DFT results

## hexagonal Zr₃CN₂ (P6̄2m)
PET-OMAD-S (machine-learned potential) results
mean atomic volume: 12.4 Å3/atom

## rhombohedral Mg₂Cd₃S₄Te (R3m)
MACE-MPA-0 (machine-learned potential) results
formation energy: -0.82 eV atom⁻¹

## orthorhombic Sr₂CaMgZn₂N₄ (Amm2)
DFT (r2SCAN) results
remark: doubtful: the cell and its end members may not have kept one structure
energy relative to the composition-weighted average of SrCaZnN₂ and SrMgZnN₂ in their I4mm forms: 4.660 meV per atom

## monoclinic Sr₂ScSbO₆ (C2/m)
GAM results
remark: doubtful
reciprocal of the direction-averaged inverse hole effective mass: 2.111 m0

## tetragonal Ba₂Sr₂P₂O (I4/mmm)
DFT (r2SCAN) results
mean atomic volume: 28.5 Å3/atom

## rhombohedral InAlSb₂ (R3m), uniaxial [112̄0] strain of +1.6%
HSEsol results
theoretical VBM–CBM gap: 0.85 eV

## δ-Pd₂Al₃, biaxially strained by -1% in the (112̄0) plane
EAM (force field) results
remark: without LO-TO splitting
highest optical phonon frequency at Γ: 277 1/cm

## orthorhombic CaMgSe₂ (Cmcm)
DFT-LDA results
remark: doubtful
reciprocal of the direction-averaged inverse hole effective mass: 0.361 m0

## rhombohedral potassium hexafluorotantalate(V) (R3̄m)
DFT (r2SCAN) results
reciprocal of the direction-averaged inverse hole effective mass: 3.607 m0

## Pb2P2Te5 (P-3m1)
r2SCAN+rVV10 results
wavenumber of the lowest-lying optical phonon at the Brillouin zone centre (negative if imaginary): -60.02 1/cm

## rhombohedral Ba₄N₂FBr (R3̄m)
hybrid DFT (HSE06) results
K_0: 45 GPa

## trigonal Sn₄Ge₇Si (P3m1), biaxially strained by -2% in the (0001) plane
MACE-MPA-0 (machine-learned potential) results
remark: without LO-TO splitting
highest optical phonon frequency at Γ: 324 1/cm

## orthorhombic NbNiIrPt (Pmmm)
HISS results
remark: without LO-TO splitting
highest optical phonon frequency at Γ: 210 1/cm

## rhombohedral ZnCd₃Te₄ (R3m)
DFT (PBEsol) results
K_0: 43 GPa

## orthorhombic VFeIrPt (Pmmm)
DFT (PBEsol) results
remark: doubtful; without LO-TO splitting
highest optical phonon frequency at Γ: 237 1/cm

## orthorhombic calcium thioaluminate (Cccm)
DFT (r2SCAN) results
mean atomic volume: 22.0 Å3/atom